HSE06 predicts that Pb substituting for Ta (site 2 of 3) in ZrTaC2 [P3m1] (1 in 9) has a density of states within about 0.4 eV of the Fermi level of 0.228 states/eV per atom.

r2SCAN+D4 predicts that the Ag-Al compound Ag6Al5 [No. 8] has a density of states within about 0.4 eV of the Fermi level of 0.300 states/eV per atom.

SG4 gives a neutral Sn-on-Cu antisite (site 3 of 3) in NiAu4Cu3Sn4 [Pmmm] (24-atom cell) a density of states within about 0.4 eV of the Fermi level of 0.382 states/eV per atom.

PBEsol predicts that Sn replacing In (Sn_In) in Ti-Cu-In compound Ti3Cu4In [No. 123] (substituted fraction x = 1/4) has a density of states within about 0.4 eV of the Fermi level of 0.853 states/eV per atom, a spin polarisation near the Fermi level of 4.68 %, a net spin moment of the cell of 7.346 μB and a largest spin moment on one atom of 0.713 μB.

r2SCAN gives a neutral vacancy on the Fe sublattice (V_Fe) (site 4 of 4) in Fe-Ni compound Fe15Ni [No. 221] (32 atoms per supercell) a density of states within about 0.4 eV of the Fermi level of 0.633 states/eV per atom, a spin polarisation near the Fermi level of -57.27 % and a largest spin moment on one atom of 2.950 μB.

HSE06 gives Au replacing Ru (Au_Ru) in W-Ru compound WRu12 [No. 204] (substituted fraction x = 1/24) a density of states within about 0.4 eV of the Fermi level of 0.819 states/eV per atom.

HSE06 gives the strontium magnesium zinc silicide Sr2MgZn4Si3 [No. 115] a density of states within about 0.4 eV of the Fermi level of 0.201 states/eV per atom.

PBEsol gives a neutral vacancy on the vanadium sublattice (v_V) (next to 2 Rh and 6 V) in V-Rh compound V8Rh [No. 139] (27 atoms per supercell) a density of states within about 0.4 eV of the Fermi level of 1.213 states/eV per atom.

r2SCAN predicts that the Ba-In-Ga compound Ba5InGa2 [No. 69] has a density of states within about 0.4 eV of the Fermi level of 1.024 states/eV per atom.

PBEsol predicts that a neutral Pd vacancy (site 4 of 4) in Mg2TaPd9 [P4/mmm] (24-atom cell) has a density of states within about 0.4 eV of the Fermi level of 0.672 states/eV per atom.

r2SCAN+SOC predicts that a neutral vacancy on the Ag sublattice (V_Ag) in silver tin selenide Ag4SnSe5 [No. 87] (40 atoms per supercell) has a density of states within about 0.4 eV of the Fermi level of 0.436 states/eV per atom.

HSE06 predicts that a neutral As vacancy (site 1 of 2) in Sc4As2SeS [P2/m] (32-atom cell) has a density of states within about 0.4 eV of the Fermi level of 0.356 states/eV per atom.

AM05 gives the Ta-Nb-Mo-Rh compound TaNbMoRh [No. 216] a density of states within about 0.4 eV of the Fermi level of 0.907 states/eV per atom.

r2SCAN+SOC gives Au replacing Cu (Au_Cu) (site 2 of 2) in Pt-Cu compound PtCu3 [No. 139] (substituted fraction x = 1/24) a density of states within about 0.4 eV of the Fermi level of 0.387 states/eV per atom.

r2SCAN-L predicts that P replacing Sb (P_Sb) (6-fold site) in InSb-IV [No. 63] (substituted fraction x = 1/12) has a density of states within about 0.4 eV of the Fermi level of 0.329 states/eV per atom.

HSE06 gives a neutral H interstitial in HfTi2N3 [P-1] (24-atom cell) a density of states within about 0.4 eV of the Fermi level of 0.310 states/eV per atom.

r2SCAN+rVV10 gives the Zr-Ag-Sn compound ZrAgSn2 [No. 123] a density of states within about 0.4 eV of the Fermi level of 0.475 states/eV per atom.

OFR2 predicts that Cd replacing vanadium (Cd_V) in rutile VO2 (substituted fraction x = 1/8) has a density of states within about 0.4 eV of the Fermi level of 0.294 states/eV per atom, a spin polarisation near the Fermi level of 89.08 %, a net spin moment of the cell of 4.999 μB and a largest spin moment on one atom of 1.480 μB.

r2SCAN predicts that Sb replacing As (Sb_As) in InTa4C2As [No. 187] (substituted fraction x = 1/4) has a density of states within about 0.4 eV of the Fermi level of 0.373 states/eV per atom.

r2SCAN+SOC predicts that Zr replacing Y (Zr_Y) in yttrium cobalt germanide Y2Co3Ge [No. 166] (substituted fraction x = 1/8) has a density of states within about 0.4 eV of the Fermi level of 1.000 states/eV per atom.

SOGGA predicts that the Ta-Nb-Mo-Al compound TaNbMoAl9 [No. 42] has a density of states within about 0.4 eV of the Fermi level of 0.328 states/eV per atom.

r2SCAN predicts that Sc15Mo3N16F2 [P1] (far pair) has a density of states within about 0.4 eV of the Fermi level of 0.305 states/eV per atom and an interaction energy of the pair (negative for attraction) of 0.246 eV.

HISS predicts that Ta replacing Ge (Ta_Ge) in nickel germanide Ni2Ge [No. 194] (with 25% tantalum) has a density of states within about 0.4 eV of the Fermi level of 0.374 states/eV per atom.

r2SCAN predicts that a neutral La-on-Al antisite defect (La_Al) (4-fold site) in La-Au-Zn-Al compound La2AuZn4Al3 [No. 115] (30 atoms per supercell) has a density of states within about 0.4 eV of the Fermi level of 0.401 states/eV per atom.